DFT results

Task: estimate the r2SCAN+rVV10 result for a gain peak (mostly the O-H stretch of hydrogen-bonded OH bonded to two Hf) in the infrared difference spectrum (after less before, reacting groups only, field normal to the surface, 20 cm-1 line width) of the step O-H* + SiMe2(NMe2)2 → O-SiMe2(NMe2)* + HNMe2 on hydroxylated monoclinic HfO2(-111), with 2.3 terminal OH and 2.3 bridging OH per nm² (1.3 nm² cell) (remark: such values missed their lab check in r2SCAN+rVV10; the product may have lower forms).
Answer: harmonic normal-mode frequency 3552 1/cm

Task: estimate the r²SCAN result for Na on Zn's site next to interstitial H in zinc-blende ZnS (F-43m) (charge 0, C3v symmetry, local vibrational mode: the highest of 8, mainly a stretch of S-H).
Answer: mode frequency (harmonic) 2624 1/cm, harmonic frequency calculated in the 64-atom host supercell with one k-point 2613 1/cm, harmonic vibrational frequency of the deuterated defect (H → D) 1883 1/cm and harmonic vibrational wavenumber after ³²S → ³⁴S substitution of one S atom 1.35 Å from the H of the defect 2622 1/cm

Q: What does rev-vdW-DF2 give for the band of the O-H stretch of weakly hydrogen-bonded OH bonded to Si (one mode per cell) at the reacting site after the step Mo(CO)6 → Mo(CO)5* + CO on α-cristobalite SiO2(101) surface with 4.9 single silanol groups per nm² (supercell cross-section 1.6 nm²) (remark: such values missed their lab check in r2SCAN+rVV10; the product may have lower forms)?
A: The harmonic normal-mode frequency is 3678 1/cm.

Q: What does HSE06 at r2SCAN's lattice give for the (V_{In} + H_{i}) complex in cubic indium phosphide (F-43m) (charge -2, C3v symmetry, local vibrational mode: the 3rd highest of 3, mostly of atoms other than the defect's H, in a phonon gap) (remark: its lab check passed, but had no case like this)?
A: The harmonic frequency calculated in the 64-atom host supercell with one k-point is 203 1/cm.

Task: estimate the r2SCAN+rVV10 result for the band of the Si-H stretch of SiH bonded to three Si (one mode per cell) at the reacting site after the step BH3(g) → BH2* + H* (at neighbouring atoms of two dimers in one row (bare Si and bare Ge)) on clean, 2×1-reconstructed (001) face of silicon (supercell cross-section 2.4 nm²) (remark: the product may have lower forms).
Answer: harmonic normal-mode frequency 2159 1/cm, anharmonic wavenumber ν̃_anh (Morse approximation) 2078 1/cm and harmonic wavenumber after deuteration (H → D) 1553 1/cm

Q: What does ωB97X-D3(BJ) give for gaseous B(OH2)⁺ (singlet, cation of: aquaboron)?
A: The ω_1 (harmonic, 6 modes in ascending order) is 326 1/cm, the ω_2 (harmonic, 6 modes in ascending order) is 676 1/cm, the ω_3 (harmonic, 6 modes in ascending order) is 715 1/cm, the ω_4 (harmonic, 6 modes in ascending order) is 1597 1/cm, the ω_5 (harmonic, 6 modes in ascending order) is 3538 1/cm and the ω_6 (harmonic, 6 modes in ascending order) is 3626 1/cm.

Task: estimate the PBEsol result for the band of the bend of OH bonded to Ga (one mode per cell) at the reacting site after the step H2O(g) → OH* + H* (at an adatom and the nearest rest atom (bare Ga and bare Ga)) on clean GaN(0001)-2×2 with Ga adatoms (supercell cross-section 1.0 nm²) (remark: the product may have lower forms).
Answer: harmonic normal-mode frequency 840 1/cm

Q: What does PBEsol give for the band of the umbrella of GeH3 bonded to Si (one mode per cell) at the reacting site after the step GeH4(g) → GeH3* + H* (at the two atoms of one dimer (bare Si and bare Si)) on clean Si0.75Ge0.25(001)-2×1 (supercell cross-section 2.4 nm²) (remark: the product may have lower forms)?
A: The harmonic normal-mode frequency is 736 1/cm.

Q: What does PBEsol at r2SCAN's lattice give for the (C_{Si} + O_{C}) complex in 4H-silicon carbide (4H polytype, charge +2, Cs symmetry, local vibrational mode: the 2nd highest of 2) (remark: may lie within the host's longitudinal optical band)?
A: The mode frequency (harmonic) is 1027 1/cm.

Q: What does RPBE at r2SCAN's lattice give for the (H_{i} + H_{i}) complex in theta-alumina (C2/m) (charge 0, Cs symmetry, local vibrational mode: the 2nd highest of 5, mainly a rattling of the whole H2 molecule)?
A: The mode frequency (harmonic) is 1280 1/cm.

Task: estimate the r2SCAN+rVV10 result for a loss peak (mostly the O-H stretch of OH bonded to three In) in the infrared difference spectrum (after less before, reacting groups only, field normal to the surface, 20 cm-1 line width) of the step O-H* + MoO2Cl2 → O-MoO2Cl* + HCl on hydroxylated bixbyite In2O3(111) surface with 3.4 bridging OH/nm² (supercell cross-section 1.8 nm²) (remark: such values missed their lab check in r2SCAN+rVV10; the product may have lower forms).
Answer: harmonic normal-mode frequency 3776 1/cm

Task: estimate the RPBE at r2SCAN's lattice result for the (C_{Si} + P_{Si}) complex in beta-silicon nitride (P63/m) (charge -1, C1 symmetry, local vibrational mode: the highest of 5, mainly a stretch of N-P).
Answer: mode frequency (harmonic) 1279 1/cm

Q: What does r2SCAN+rVV10 give for the band of the antisymmetric Zn-F stretch of F bonded to three Zn (mixed with the skeletal bend at Zn bonded to four F and O; skeletal bend at Zn bonded to two F and two O; 12 modes per cell) on fluorinated wurtzite ZnO(10-10), with 11.9 F per nm² (1.3 nm² cell) (remark: such values missed their lab check in r2SCAN+rVV10; less sure, as it couples to atoms that were held)?
A: The intensity-weighted band centre (harmonic) is 378 1/cm.

Task: estimate the r²SCAN result for the (B_{Si} + H_{i}) complex in disilicon dinitride oxide (Cmc21) (charge 0, C1 symmetry, local vibrational mode: the highest of 2, mainly a stretch of O-H).
Answer: mode frequency (harmonic) 3796 1/cm, harmonic vibrational frequency of the deuterated defect (H → D) 2764 1/cm and harmonic LVM frequency with one ¹⁶O located 0.96 Å from the defect H replaced by ¹⁸O 3784 1/cm

Q: What does HSE06 at r2SCAN's lattice give for the (N_{O} + W_{In}) complex in IGZO (P2/m) (Ga and Zn ordered in rows, charge +2, Cs symmetry, local vibrational mode: the only one, mainly a stretch of W-N) (remark: its lab check passed, but had no case like this)?
A: The mode frequency (harmonic) is 959 1/cm.

Task: estimate the r²SCAN result for the (V_{Si} + H_{i}) complex in zinc-blende Si0.5Ge0.5 (F-43m) (an ordered alloy, charge +1, C3v symmetry, local vibrational mode: the 2nd highest of 2, a bend or wag of H across its bond to Ge, 2-fold degenerate) (remark: a nearby empty level may soften the modes too much; the cell may be too small).
Answer: mode frequency (harmonic) 542 1/cm and harmonic frequency calculated in the 64-atom host supercell with one k-point 553 1/cm

Q: What does RPBE at r2SCAN's lattice give for interstitial H in zinc-blende AlAs (F-43m) (charge -1, C2v symmetry, local vibrational mode: the highest of 4) (remark: the cell may be too small)?
A: The harmonic frequency calculated in the 64-atom host supercell with one k-point is 1098 1/cm.

Task: estimate the PBEsol result for the band of the twist of CH2 bonded to C and S (mixed with the rock of CH3 bonded to C; one mode per cell) at the reacting site after the step EtSH → SEt* + H* (EtSH dissociates at a bond to H) on uncovered (0001) face of ruthenium (supercell cross-section 1.0 nm²) (remark: such values missed their lab check in r2SCAN+rVV10; the product may have lower forms).
Answer: harmonic normal-mode frequency 956 1/cm

Task: estimate the PBEsol result for the band of the O-H stretch of OH bonded to Al (2 modes per cell) on AlN(0001), with OH on three in four of the top Al atoms and H2O on the rest (1.0 nm² cell) (remark: the slab has an unscreened polarization field).
Answer: intensity-weighted band centre (harmonic) 3683 1/cm

Q: What does ωB97X-D3(BJ) give for gaseous Ti(NH2)⁻ (triplet, anion of: amidotitanium)?
A: The ω_1 (harmonic, 6 modes in ascending order) is 225 1/cm, the ω_2 (harmonic, 6 modes in ascending order) is 427 1/cm, the ω_3 (harmonic, 6 modes in ascending order) is 555 1/cm, the ω_4 (harmonic, 6 modes in ascending order) is 1551 1/cm, the ω_5 (harmonic, 6 modes in ascending order) is 3497 1/cm and the ω_6 (harmonic, 6 modes in ascending order) is 3582 1/cm.

Q: What does r2SCAN+rVV10 give for the band of the torsion of OH2 bonded to Zr (3 modes per cell) on hydroxylated (-111) facet of monoclinic ZrO2 holding 2.3 H2O molecules per nm² alongside 2.3 terminal and 2.3 bridging OH groups per nm² (supercell cross-section 1.3 nm²) (remark: such values missed their lab check in r2SCAN+rVV10)?
A: The intensity-weighted band centre (harmonic) is 518 1/cm and the harmonic wavenumber after deuteration (H → D) is 376 1/cm.

Task: estimate the r²SCAN result for N on O's site next to Y on Ti's site in anatase TiO2 (I41/amd) (charge +1, C1 symmetry, local vibrational mode: the only one, mainly a stretch of O-N) (remark: its lab check passed, but had no case like this).
Answer: mode frequency (harmonic) 1136 1/cm, harmonic LVM frequency (defect nitrogen as ¹⁵N instead of ¹⁴N) 1116 1/cm and harmonic LVM frequency with one ¹⁶O located 1.35 Å from the defect N replaced by ¹⁸O 1108 1/cm

Q: What does PBEsol give for the band of the Ge-H stretch of GeH bonded to three Ge (12 modes per cell) on Ge(110) with 100% of its topmost atoms present as Ge–H (one H each) (supercell cross-section 1.4 nm²)?
A: The intensity-weighted band centre (harmonic) is 1995 1/cm.

Task: estimate the r²SCAN result for a H_{i} center in cubic scandium oxide (Ia-3) (charge +1, C1 symmetry, local vibrational mode: the highest of 3, mainly a stretch of O-H) (remark: rough, as the stretch pulls hard on its neighbours).
Answer: mode frequency (harmonic) 3081 1/cm, harmonic vibrational frequency of the deuterated defect (H → D) 2247 1/cm and harmonic LVM frequency with one ¹⁶O located 1.00 Å from the defect H replaced by ¹⁸O 3071 1/cm